DFT results

When In₅GaN₆ (P3m1) (uniaxial ε_[0001] = +1%, ε_⊥ = 0) is calculated with DFT-PBE, the strain-induced change in total energy is 0.979 meV/atom and the σ (uniaxial, tension positive) is 2.272 GPa.
When Ba2F2ClI (P4mm) (-1% uniaxial strain along [110]) is calculated with DFT (LDA), the strain-induced change in total energy is 0.495 meV/atom and the σ (uniaxial, tension positive) is -0.679 GPa.